First-principles data

We ran HSE06 on copper substituting for hafnium in hafnon (hafnium silicate) (charge +1, spin 2, about C1 symmetry, nucleus: Si with 4 O at 1.60 to 1.71 Å, 4.11 Å from the atom with the most spin) (remark: a lower, rearranged state exists) and found that its Voronoi atomic spin population ρ is -0.008 electrons, its s-orbital spin population in the atom's PAW sphere is -0.003 electrons and its spin-up minus spin-down p occupation in the atom's PAW sphere is -0.009 electrons. When a pair made of silicon substituting for hafnium and titanium substituting for hafnium in hafnium oxide [Pca2_1] (charge +1, spin 1/2, about C1 symmetry, nucleus: Ti with 6 O at 1.84 to 2.24 Å, part of the defect, 5.13 Å from the atom with the most spin) is calculated with HSE06 (remark: transition-metal guests' couplings missed their lab check; a lower, rearranged state exists; the electron may be partly the host's own), the principal titanium-47 hyperfine parameter closest to zero is 0.05 MHz, the principal value of A(⁴⁷Ti) with the second-largest magnitude is 0.05 MHz, the largest-magnitude principal value of the ⁴⁷Ti hyperfine tensor is -0.06 MHz and the core-polarization contribution to the ⁴⁷Ti isotropic hyperfine coupling is -0.01 MHz. We ran RPBE//rev-vdW-DF2 on MoO2(acac)2 adsorbed on Mo(321) precovered with 7.8 H per nm² (1.67 nm² cell, acac: acetylacetonate) (remark: the same calculation in rev-vdW-DF2 missed its lab check on clean surfaces) and found that its adsorption energy E_ads (negative = bound) is -2.39 eV. We ran CCSD(T) with a fixed core hole on r2SCAN+rVV10 geometries on an Al atom (bonded to C and 2 Cl) of gaseous dichloro(methyl)aluminium (AlMeCl2) (free gas-phase molecule) (remark: its lab check passed, but lacked some of these elements) and found that its Al 2p3/2 CLS relative to Al coordinated to 3 Cl in an isolated AlCl3 molecule is -1.07 eV. We ran r2SCAN+rVV10 on the reaction Ta-O-H* + ZnEt2 → Ta-O-ZnEt* + C2H6 (next cycle's ligand exchange; following O-H* + TaCl5 → O-TaCl4* + HCl and then O-TaCl4* + H2O → O-TaCl3(OH)* + HCl and then O-TaCl3(OH)* + H2O → O-TaCl2(OH)2* + HCl and then O-TaCl2(OH)2* + H2O → O-TaCl(OH)3* + HCl and then O-TaCl(OH)3* + H2O → O-Ta(OH)4* + HCl; the grafted Ta is bonded to one O and one OH of the surface) on OH-terminated α-cristobalite SiO2(101) with 4.9 OH nm⁻² as single silanols (A_cell = 1.63 nm²) and found that its Zn–O interatomic distance for the new bond in the product structure is 2.05 Å. When cobalt aluminide [Pm-3m] ([001] shear on (110) at fixed hydrostatic p = 8 GPa, other σ_ij relaxed, σ and ε taken with respect to the unsheared state at p) is calculated with RPBE, the shear stress (true) at 1.4% applied shear strain is 2.16 GPa, the shear stress (true) at 3.5% applied shear strain is 5.36 GPa, the shear stress (true) at 7% applied shear strain is 10.3 GPa, the shear stress (true) at 10.5% applied shear strain is 14.7 GPa, the shear stress (true) at 14% applied shear strain is 18.3 GPa and the shear stress (true) at 17.5% applied shear strain is 20.9 GPa. We ran r2SCAN+rVV10//rev-vdW-DF2 on the elementary step NHNH* + * → NHN* + H* on Ir(100) (remark: the same calculation in rev-vdW-DF2 missed its lab check) and found that its transition-state energy relative to the adsorbed reactant is 1.20 eV and its saddle-point energy with respect to the gaseous reactant is -2.42 eV. We ran r2SCAN+rVV10 on a vacuum-separated ZrO2 (001) slab containing 6 cation layers and constructed from the monoclinic structure (space group P21/c) (2×1, bare, 1 Si for Zr per cell (54 Å²), dopants in the cation layer just beneath the outermost one) (remark: not checked against measurements) and found that its mean effective coordination number (ECoN) of Si is 4.0, its average Si bond length is 1.663 Å, its average atoms-in-molecules (AIM) charge on silicon is 3.20 e and its bond-vector change averaged over bonds far from the dopants is 0.05 Å. We ran HSE06 on a pair made of scandium substituting for hafnium and tungsten substituting for hafnium in HZO [Pc] (polar orthorhombic phase, Hf and Zr in alternate (001) planes, charge 0, spin 1/2, about C1 symmetry, nucleus: O with 1 W at 2.06 Å, 2 Zr at 2.17 to 2.30 Å and 1 Hf at 2.28 Å, 2.06 Å from the atom with the most spin) and found that its ¹⁷O hyperfine coupling (A_xx + A_yy + A_zz)/3 is 0.46 MHz, its uniaxial hyperfine constant b of the oxygen-17 nucleus (A∥ = a + 2b) is -4.92 MHz, its nuclear quadrupole coupling constant of ¹⁷O is -2.14 MHz, its asymmetry parameter η is 0.69, its Voronoi atomic spin population ρ is 0.038 electrons and its spin-up minus spin-down p occupation in the atom's PAW sphere is 0.011 electrons. We ran HISS on iridium substituting for aluminum in wurtzite aluminum nitride (total spin moment of 1 μB in the +1 charge state and 2 μB in the 0 charge state) (remark: such values missed their lab check) and found that its emission FWHM at 0 K for electron capture in charge state +1 is 0.55 eV and its luminescence band width at 0 K for capture of a hole by the defect with charge 0 is 0.52 eV. We ran PBEsol at r2SCAN's lattice on B on C's site next to interstitial H in 3C-SiC [F-43m] (3C polytype, charge 0, C2v symmetry, local vibrational mode: the 2nd highest of 3, a bend or wag of H across its bond to B) and found that its harmonic vibrational frequency is 1592 cm⁻¹. When interfacial B in the Cu(111)/Ta-TaN(0001) coincidence interface (Ta-terminated TaN, WC structure type) (1 solute per 0.66 nm², 4:3 surface unit cell match, twist angle 30°, TaN strain -0.6% and -0.6%) is calculated with PBEsol (remark: the same calculation in r2SCAN missed its lab check; an idealized interface, with no sites tried inside the TaN; the conductor would break within itself first), the Rice-Wang change in cleavage work per impurity atom (negative when embrittling), impurity left on the Cu side of the cleaved interface is 1.05 eV. We ran RPBE on rescaled r2SCAN geometries on fluorine at an interstitial site in niobium carbide [Fm-3m] (F kicks out one C and occupies its site, HF and H2 partial pressures of 1 bar each, neglecting compound formation) (remark: not checked against measurements; the defect's cell may have distorted, which slightly raises its energy) and found that its log10 of the equilibrium concentration of dissolved F in atoms per host atom at 100 °C is -62.9, its log10 of the equilibrium concentration of dissolved F in atoms per host atom at 400 °C is -36.3 and its log10 of the equilibrium concentration of dissolved F in atoms per host atom at 800 °C is -23.9. We ran HSE06 on Al on Zn's site next to a vacancy of S in zinc-blende ZnS [F-43m] (in its lowest form at each charge) (remark: the pair may not be bound; not checked against measurements) and found that its Ω_rel for q = +1 with E_F at the valence-band maximum is -6.5 Å³, its Ω_rel for q = +1 with E_F at the conduction-band minimum is 3.6 Å³, its biaxial strain coefficient of the defect formation energy ((001) plane, tensile positive), lowest value over all orientations, charge state +1, Fermi energy at the valence-band edge is 3 meV/%, its maximum dE_f/dε over defect orientations for biaxial tensile strain in the (001) plane, q = +1, E_F at the VBM is 69 meV/%, its strain derivative of the defect formation energy for uniaxial stress along [110] (tensile strain positive), charge state +1, E_F at the VBM, minimum over defect orientations is -5 meV/% and its maximum strain derivative of the defect formation energy over orientations, uniaxial tension along [110], charge state +1, Fermi level at the VBM is 70 meV/%. When a surface Y atom (bonded to 5 O, and to 2 F of the adsorbate; 0.8 Å below the adsorbate-free surface's top heavy atom) beside reacted MoF6 (split into F5Mo (on O and Y) and F (on Y)) on clean (111) facet of bixbyite-structured Y2O3 (coverage 0.52 × 10¹⁴ cm⁻²) is calculated with r2SCAN on r2SCAN+rVV10 geometries (remark: other products may be lower), the Y Bader charge (ground state) is 2.23 e and the Bader charge of Y with the core hole (hole charge included) is 2.56 e. We ran G0W0@ωB97X-D3(BJ)//ωB97X-D3(BJ) on gaseous RuF4 (name: ruthenium tetrafluoride) (remark: not checked against measurements) and found that its E_B of occupied level 7 (numbered from the HOMO, degenerate levels grouped) is 15.1 eV, its E_B of occupied level 8 (numbered from the HOMO, degenerate levels grouped) is 15.5 eV, its E_B of occupied level 9 (numbered from the HOMO, degenerate levels grouped) is 16.1 eV, its E_B of occupied level 10 (numbered from the HOMO, degenerate levels grouped) is 16.1 eV, its E_B of occupied level 11 (numbered from the HOMO, degenerate levels grouped) is 17.2 eV and its E_B of occupied level 12 (numbered from the HOMO, degenerate levels grouped) is 17.2 eV. When HNMe2 adsorbed on GaN(0001), with three F for every four top Ga atoms (0.95 intact molecules per nm²) is calculated with r2SCAN+rVV10 (remark: the slab has an unscreened polarization field; a bond of the surface opens), the shortest bond from adsorbate N to surface Ga is 2.02 Å, the shortest H···F hydrogen-bond distance (adsorbate N-H donor) is 2.11 Å, the largest Δr(C–N) upon adsorption is 0.040 Å, the largest Δr(N–H) upon adsorption is 0.016 Å and the largest Δr(C–H) upon adsorption is -0.012 Å. When the reaction 1/2 Br2(g) → Br(surface) on Br adsorbed on clean Rh(100), coverage 0.9 nm⁻² (1.15 nm² slab cell) is calculated with RPBE//r2SCAN+rVV10 (remark: r2SCAN+rVV10 missed its lab check), the integral reaction energy at this coverage, averaged from zero coverage is -1.87 eV. When gaseous Mo(NH2O)(acac)2(OH) (acac: acetylacetonate) is calculated with PW6B95-D3(BJ)//ωB97X-D3(BJ) (remark: the singlet is spin-contaminated, so the true gap may be twice this), the ΔE(triplet → singlet) is 10.6 kJ/mol. We ran r2SCAN-D4/SMD//B3LYP-D4 on the aqueous oxidation of the Si-B bond of SiH2(OH)-BH3⁻ (a cluster model of boron-doped silicon) by ClO⁻ (oxidation by a one-step mechanism, 1 mol dm⁻³ etchant, 3 explicit water molecules added) (remark: this method missed its lab check; continuum solvation is poor at so high a charge) and found that its free energy of the pre-reaction complex with respect to the isolated reactants at 25 °C is 25.1 kJ/mol, its Gibbs energy of the transition state relative to the separated reactants (Si-O forms, B-O forms, Si-B breaks and O-Cl breaks, 25 °C) is 53.0 kJ/mol and its relative free energy of the product complex (PC) at 25 °C, with the sum of the isolated reactants set to zero is -439.3 kJ/mol. We ran optB88-vdW//rev-vdW-DF2 on Si2H6* on Si-terminated IrSi(011) (b < a < c) at a preadsorbed Cl coverage of 8.9 nm⁻² (slab cell with a surface area of 1.57 nm²) (remark: the same calculation in rev-vdW-DF2 missed its lab check on clean surfaces; an adsorbed state may be short-lived; it may split as it lands; it binds differently on the clean surface) and found that its change in adsorbate binding energy from the clean surface (positive = weakened, negative = strengthened) is 0.03 eV. We ran r²SCAN on migration of the antimony interstitial in divanadium nitride [P-31m] and found that its Bader charge on Sb in the most stable configuration is -1.03 e, its m_Sb, lowest-energy state is 0 μB, its relaxation volume in the lowest-energy state is 24.8 Å³ and its closest Sb-V contact in the lowest-energy structure is 2.38 Å. We ran HSE06 on r2SCAN+rVV10 geometries on planar-constrained hexagonal h-ZnS with 16.7% of the cations replaced by Cd (stress-free, Zn40Cd8S48 SQS supercell, one configuration) (remark: this method missed its lab check) and found that its calculated bandgap energy (counting any defect levels) is 2.56 eV. When N on O's site near the interface of amorphous SiO2 on amorphous InGaZnO4 (model 2) (3.5 Å into the amorphous InGaZnO4 from interface 2) is calculated with HSE06 (remark: one site in one model; a metastable level; includes a wider rearrangement of the stack; an unsure charge correction; its depth differs with its charge; this method missed its lab check), the trap energy E_T − E_V for the +5/+4 transition, with respect to the a-InGaZnO4 valence band is 1.29 eV. When a surface Si atom (bonded to Si and 2 Ge, and to C of the adsorbate; 0.4 Å below the adsorbate-free surface's top heavy atom) beside reacted AlMe2Cl (split into CH3AlCl (on Ge and Si) and CH3 (on Si)) on bare Si0.5Ge0.5(100), with buckled dimers (p(2×2)) (coverage 0.82 per nm²) is calculated with r2SCAN on r2SCAN+rVV10 geometries (remark: one random arrangement of the alloy; other products may be lower), the Si Bader charge (ground state) is 0.93 e and the Bader charge of Si with the core hole (hole charge included) is -0.20 e. When the reaction PH2* + H* → PH* + H2(g) (elimination from an adsorbed fragment; the group's H leaves with the other site's H) at two bonded surface atoms (Ge-PH2 and Ge-H) on hydrogen-passivated germanium (110) surface outside the reaction site (in-plane supercell area 1.36 nm²) is calculated with rev-vdW-DF2//r2SCAN+rVV10 (remark: not checked against measurements), the overall reaction energy to separated products, best site found is 1.41 eV. We ran r²SCAN on an In atom (bonded to 6 O; 3.79 Å from the defect) at an O vacancy holding one H (charge -1; as H on metal; the missing O was bonded to 3 Ga; nearest metals Ga at 1.7 Å, Ga at 2.0 Å, Ga at 2.2 Å, Ga at 3.0 Å and Zn at 3.3 Å) in amorphous InGaZnO4 quenched at 3 K/ps (remark: not checked against measurements; a learned potential made the glass; metals trap two of the electrons, and in HSE06 such forms are almost never as stable as charge +1; without the cell's charged background, about 0.2 eV higher per unit of positive charge; with the core hole its sign may differ) and found that its In 1s binding energy shift in the initial-state approximation, relative to the In mean in the pristine film is -0.60 eV and its initial-state indium 1s core-electron binding energy minus that of the same atom without the defect is -0.20 eV. We ran r²SCAN on an In atom (bonded to 5 O; 3.74 Å from the defect) at an O vacancy holding one H (charge +1; as H on metal; the missing O was bonded to 4 In; nearest metals In at 1.9 Å, In at 2.4 Å, In at 2.4 Å, In at 2.8 Å and Zn at 3.5 Å) in amorphous In-Zn oxide (In:Zn = 2:1) (remark: not checked against measurements; a learned potential made the glass; without the cell's charged background, about 0.2 eV higher per unit of positive charge; with the core hole its sign may differ) and found that its In 1s binding energy shift in the initial-state approximation, relative to the In mean in the pristine film is 0.34 eV and its initial-state indium 1s core-electron binding energy minus that of the same atom without the defect is -0.03 eV. When SiH2F2 adsorbed on Si-terminated HfSi(210) (axes b < c < a) is calculated with RPBE//rev-vdW-DF2 (remark: the same calculation in rev-vdW-DF2 missed its lab check; some starts fell apart, so it may be short-lived), the adsorption energy E_ads (negative = bound) is -0.69 eV and the E_form (ref. HF(g), SiH4(g), H2(g)) is -2.91 eV. When the reaction I(g) → I(surface) on I-covered Si(111) at 2.6 I atoms/nm², starting from the clean (2×2) reconstruction with adatoms and rest atoms (1.53 nm² slab cell) is calculated with r2SCAN+rVV10 (remark: this method missed its lab check on metals; a rebuilt layer, which a real surface needn't reach), the integral reaction energy at this coverage, averaged from zero coverage is -3.13 eV. When an O vacancy near the interface of amorphous Al2O3 on β-Ga2O3(-201) (6.0 Å into the β-Ga2O3 from interface 2, total charge +1, reaction: H in the O vacancy → the vacancy + H on a nearby anion) is calculated with HISS (remark: one path at one site in one model; not checked against measurements), the energy barrier from the initial state to the transition state is 2.12 eV, the reverse barrier is 0.97 eV and the reaction energy, ΔE is 1.15 eV. We ran RPBE//rev-vdW-DF2 on the reaction Al(EtCp)* → Al* + (EtCp)* on Al-terminated NiAl(100) (remark: the barrier may be far too high, as the path may not begin at the reactant's lowest pose) and found that its saddle-point energy with respect to the gaseous reactant is -1.10 eV.